DFT results

CuSO₄ in No. 62; r2SCAN; hole mass (along c): 2.6 m_e; hole mass (along b): 9.1 m_e; hole mass (along a): 18 m_e
YZnInTe₃ in No. 11; r2SCAN+rVV10; hole mass (at 3° from a): 0.24 m_e; hole mass (along b): 0.37 m_e; hole mass (at 3° from the normal to the ab plane): 3.1 m_e
Cs₂Tl₂SnBr₆ in No. 12; r2SCAN+rVV10; hole mass (at 4° from [101]): 0.78 m_e; hole mass (along b): 3.5 m_e; hole mass (at 9° from [10−1]): 13 m_e
Cs2I3O8(IO3) in P63; r2SCAN; hole mass (in the ab plane): 10 m_e; hole mass (along c): 3.5 m_e
Rb₃LiPb₄ in No. 63; r2SCAN; hole mass (along a): 0.11 m_e; hole mass (along c): 0.57 m_e; hole mass (along b): 12 m_e
C16H32O4 in P-1; r2SCAN+rVV10; hole mass (at 21° from [1−11]): 11 m_e; hole mass (at 9° from [10−1]): 14 m_e; hole mass (at 26° from [111]): 30 m_e
C₁₅H₁₁BrO in No. 2; r2SCAN+rVV10; hole mass (at 8° from b): 3.1 m_e; hole mass (at 19° from the normal to the bc plane): 19 m_e; hole mass (at 19° from the normal to the ab plane): 27 m_e
CoFeBr6 in C2/m; r2SCAN+U+rVV10; hole mass (at 2° from c): 2.0 m_e; hole mass (at 2° from the normal to the bc plane): 3.7 m_e; hole mass (along b): 4.2 m_e
SrAg₂SnS₄ in No. 23; r2SCAN; hole mass (along b): 0.34 m_e; hole mass (along a): 0.37 m_e; hole mass (along c): 1.0 m_e
Tl(NO₃)₃·3H₂O in No. 148; r2SCAN+rVV10; hole mass (in the ab plane): 23 m_e
C16H12N2O in P1; r2SCAN+rVV10; hole mass (at 16° from c): 23 m_e; hole mass (at 22° from b): 29 m_e
CsGaF₄ in No. 123; r2SCAN; hole mass (in the ab plane): 3.8 m_e; hole mass (along c): 3.2 m_e
Na₃ScBr₆ in No. 163; r2SCAN+rVV10; hole mass (in the ab plane): 7.0 m_e; hole mass (along c): 3.4 m_e
Pr₂Cu₂O₂TeSe in No. 99; r2SCAN; hole mass (in the ab plane): 0.50 m_e; hole mass (along c): 3.5 m_e
K₃Sr₂Cl₇ in No. 139; r2SCAN+rVV10; hole mass (in the ab plane): 6.2 m_e; hole mass (along c): 38 m_e
CoSbS₃ in No. 62; r2SCAN; hole mass (along a): 0.66 m_e; hole mass (along b): 0.70 m_e; hole mass (along c): 0.88 m_e
Na₂Sr₂USe₆ in No. 12; r2SCAN+rVV10; hole mass (at 4° from [101]): 1.1 m_e; hole mass (along b): 1.4 m_e; hole mass (at 8° from [10−1]): 4.2 m_e
GdErH₂Br₄ in No. 187; r2SCAN+rVV10; hole mass (in the ab plane): 1.9 m_e; hole mass (along c): 1.3 m_e
Hg3SnTe2F6 in C2/m; r2SCAN+rVV10; hole mass (along b): 1.1 m_e; hole mass (at 31° from the normal to the ab plane): 1.8 m_e; hole mass (at 13° from [10−1]): 2.4 m_e
NaBaZrF₇ in No. 62; r2SCAN; hole mass (along a): 9.5 m_e; hole mass (along b): 27 m_e
NaCrSe₂ in No. 166; r2SCAN; hole mass (in the ab plane): 1.6 m_e; hole mass (along c): 7.1 m_e
VSbO₄ in No. 109; r2SCAN; hole mass (in the ab plane): 2.5 m_e; hole mass (along c): 5.9 m_e
Tl₆UO₁₂ in No. 148; r2SCAN; hole mass (in the ab plane): 2.3 m_e; hole mass (along c): 2.6 m_e
C₁₅H₁₁N₃O₆ in No. 2; r2SCAN+rVV10; hole mass (along c): 8.3 m_e; hole mass (at 5° from a): 41 m_e